Computed values

HSE06 on r2SCAN geometries run on Mo atom inserted into amorphous HfSiO₄, charge state q = +2, arithmetic mean over cells (remark: not checked against measurements; a learned potential made the glass) finished: barrier to diffuse 10 Å from its lowest-energy site = 2.48 eV
r2SCAN+rVV10 run on gadolinium and scandium co-doped monoclinic ZrO₂ (P21/c) on 3.12% and 3.12% of cation sites respectively, with 1.56% of O sites vacant for charge compensation, fully relaxed Zr₃₀GdScO₆₃ supercell, one special quasi-random structure (remark: not checked against measurements) finished: isotropic aggregate bulk modulus, (KV + KR)/2 = 169 GPa, polycrystalline shear modulus in the Hill approximation = 90 GPa
PBEsol ΔSCF on r2SCAN+rVV10 geometries run on hydroxylated α-Al₂O₃(0001) slab carrying 15.3 bridging OH groups per square nanometer of surface, surface O atom (bonded to 2 Al, and to Si of the adsorbate; accepting an H bond from O; 0.1 Å above the adsorbate-free surface's top heavy atom) beside the adsorbed product of the step O-H* + SiH(NMe2)3 → O-SiH(NMe2)2* + HNMe2, adsorbed at a surface density of 0.73 × 10¹⁴ per cm² (remark: its lab check passed, but had no case like this; the product may have lower forms) finished: O 1s binding energy (referenced to the vacuum level of the adsorbate-free surface, calibrated to one measured line) = 535.17 eV, ΔBE(O 1s) vs. the substrate peak = 0.83 eV
r2SCAN molecular dynamics run on magnesia (Fm-3m, cubic), O recoil, coordination 6 Mg, 184-atom box, 0 K, recoil angle ≈3° to [211] and 33° to a PKA-to-neighbor bond vector, impact parameter b = 1.1 Å for Mg 1.8 Å ahead finished: highest kinetic energy reached by any atom except the primary knock-on atom after a recoil of 42.8 eV = 17.0 eV, highest kinetic energy reached by any atom except the primary knock-on atom after a recoil of 51.4 eV = 22.3 eV, highest kinetic energy reached by any atom except the primary knock-on atom after a recoil of 61.6 eV = 26.2 eV
HSE run on self-trapped holes (a peroxide at charge +2) in amorphous In-Ga-Zn oxide (In:Ga:Zn = 2:1:1), on atoms within a few Å of an O site at the top of the valence band, originally bonded to Ga at 1.94 Å, Zn at 1.95 Å, In at 2.06 Å (remark: a learned potential made the glass; not checked against measurements, and a related check on crystals missed; a single hole may be bound too weakly; one site in one model) finished: double donor level (1+/2+) below Ec = 0.95 eV, donor level (0/1+) below Ec = 1.80 eV, double donor level (1+/2+) above Ev = 1.51 eV, donor level (0/1+) above Ev = 0.66 eV
transition-state theory on optB88-vdW//r2SCAN+rVV10 run on clean Mo(110) surface, reaction Mo(PhEt)2 → Mo(PhEt)* + PhEt* (Mo(PhEt)2 = bis(ethylbenzene)molybdenum) at a full inhibitor layer of butylphosphonic acid (bound by BuPO3H2 → PC4H10O3* + ½ H2; 5.9 per nm²), less one molecule per cell,, cell footprint 1.54 nm², gas pressure set to 10 Pa (remark: not checked against measurements; a structure isn't fully relaxed; a surface atom is drawn up, over an unknown barrier; from a constrained structure, not a true saddle; its electronic state is in doubt; the final products' energy is unknown; the inhibitors move aside, over an unknown barrier; the reference layer relaxed to a lower form; with estimated vibrations) finished: base-10 logarithm of the per-site net rate in s⁻¹ at 150 °C, assuming no competing reactions = -93.9, base-10 logarithm of the per-site net rate in s⁻¹ at 250 °C, assuming no competing reactions = -76.1, base-10 logarithm of the per-site net rate in s⁻¹ at 350 °C, assuming no competing reactions = -64.0
HISS run on a Ga dangling bond (backed by three N) with added Cl near the interface of Al2SiO5 on GaN(0001), 0.8 Å into the GaN from interface 1, the Ga face, (0001), of GaN against Al2SiO5 (remark: one site in one model; the site was built around H, so may be tight; a lower structure may be missing; includes a wider rearrangement of the stack; not checked against measurements) finished: Cl binding energy at fixed charge state q = +1 (free-atom reference, positive = bound) = -0.42 eV
LAK run on substitutional Al on the Hf site in the W(110)/m-HfO₂(010)/W(110) metal–insulator–metal stack, interface 1, m-HfO₂ side, 10.5 Å from the electrode's surface plane, site bonded to 7 O, 9.4×10¹³ /cm² (remark: one site in one model) finished: defect charge state in electronic equilibrium with the electrode = -1 e, number of electrons donated to the metal gate by the defect, Bader partitioning = -0.26, Bader effective charge of the Al atom (negative = electrons gained) = 2.60 e
rev-vdW-DF2 run on Ta(NH)Cl adsorbed on the nitrogen-terminated (10-11) face of epsilon-phase TaN finished: nearest surface N distance from adsorbate Ta = 2.06 Å, shortest Ta_ads–Ta_surf distance = 2.78 Å, nearest surface Ta distance from adsorbate N = 2.15 Å, intra-adsorbate Ta–Cl bond length = 2.32 Å, intra-adsorbate Ta–N bond length = 2.02 Å, intra-adsorbate N–H bond length = 1.03 Å
transition-state theory on optB88-vdW//r2SCAN+rVV10 run on amorphous RuO₂ film on Ru(0001) bearing 3.8 OH/nm² (model of the native oxide on Ru), reaction MoCl5 → MoCl4* + Cl* at a full inhibitor layer of (dimethylamino)trimethylsilane (bound by SiMe3(NMe2) + H* → SiC3H9* + C2H7N; 2.5 per nm²), cell footprint 1.57 nm², gas pressure set to 10 Pa (remark: not checked against measurements; its electronic state is in doubt; one patch of a glass that a learned potential made; the top may be a constrained point on the way into the layer; with estimated vibrations) finished: activation energy for reaction out of the adsorbed state from the Arrhenius equation at 400 °C = 1.06 eV, lg(k/s⁻¹) for the reaction starting from the adsorbed state, 400 °C = 3.1, log10 kr (reverse reaction, kr in s⁻¹) at 400 °C = 7.7, log10 of the forward turnover frequency in s⁻¹ at 400 °C, neglecting the reverse reaction = -4.6
r2SCAN-D4//ωB97X-D3(BJ) run on the gas-phase dissociative ionization e⁻ + FeF2 → FeF + F⁺ + 2 e⁻ (remark: not checked against measurements; a ground state's spin is unsure) finished: thermodynamic threshold (T = 0 K) = 23.27 eV
r²SCAN run on a-InGaZnO₄ model prepared by cooling at 3 K/ps, O atom (bonded to 1 In, 1 Ga and 1 Zn; 3.04 Å from the defect) at an O vacancy (charge 0; the missing O was bonded to 2 Ga and 1 Zn; nearest metals Ga at 1.4 Å, Zn at 1.4 Å, Ga at 2.1 Å, Zn at 3.5 Å and Zn at 3.6 Å) (remark: not checked against measurements; a learned potential made the glass; with the core hole its sign may differ) finished: initial-state chemical shift of the O 1s binding energy from its mean in the defect-free film = -0.56 eV, initial-state contribution to the O 1s binding energy shift, referenced to the same atom with no defect present = -0.33 eV
r2SCAN-D4//ωB97X-D3(BJ) run on gaseous MnMe2, name: dimethylmanganese (remark: not checked against measurements) finished: adiabatic ionisation potential (AIP) = 7.30 eV, VEA = 0.50 eV, adiabatic electron affinity (AEA) = 0.56 eV, anion VDE = 0.51 eV
transition-state theory on r2SCAN+rVV10 run on clean TiN (100) facet, reaction [C6H6N]* + TiCl4 → Cl* + [C6H6N]TiCl3 at a full inhibitor layer of aniline (bound by aniline → C6H6N* + ½ H2; 4.5 per nm²), cell footprint 1.78 nm², gas pressure set to 10 Pa (remark: not checked against measurements; from a constrained structure, not a true saddle; its electronic state is in doubt; the true top may be higher; with estimated vibrations) finished: base-10 logarithm of the per-site net rate in s⁻¹ at 150 °C, assuming no competing reactions = -24.4, base-10 logarithm of the per-site net rate in s⁻¹ at 250 °C, assuming no competing reactions = -19.9, base-10 logarithm of the per-site net rate in s⁻¹ at 350 °C, assuming no competing reactions = -16.9
optB88-vdW//r2SCAN+rVV10 run on clean Cu(111) surface, reaction OctPO3H2 → C8H18O3P* + H* (by O-H scission; OctPO3H2 = octylphosphonic acid), 1.48 nm² supercell (remark: not checked against measurements) finished: E(adsorbed products) − E(separated reactants), with the surface annealed = -1.79 eV
a collision-limit estimate on ωB97M(2)//PBE0-D3(BJ) with Lindemann falloff run on the gas-phase reaction Al(CH2CHCH2)(CH3)2 → Al(CH3)2 + CH2CHCH2 (remark: not checked against measurements) finished: lg(k_upper / s⁻¹) at 300 °C, 100 Pa of N₂ = -7.9